DFT results

1. [TiO(H₂PO₄)(H₂O)₄]⁺(aq), distorted octahedral, singlet, ligand bound by 1 phosphoryl O, protonated at phosphoryl O ×2; ligand, in any protonation state: phosphate: ωB97M-V/SMD//B3LYP-D4 with no outer waters Wiberg bond order from Ti to the ligand's phosphoryl O 0.60, WBI for the terminal Ti–oxo bond 2.07, minimum titanium–water Wiberg bond index 0.10, WBI_max(Ti–OH₂) 0.39
2. aqueous [TiO(H3PO4)(H2O)4]²⁺, distorted octahedral, singlet, ligand bound by 1 phosphoryl O, protonated at phosphoryl O ×3; ligand, in any protonation state: phosphate: ωB97M-V/SMD//B3LYP-D4 with no outer waters Wiberg bond order from Ti to the ligand's phosphoryl O 0.49, WBI for the terminal Ti–oxo bond 2.12, minimum titanium–water Wiberg bond index 0.10, WBI_max(Ti–OH₂) 0.39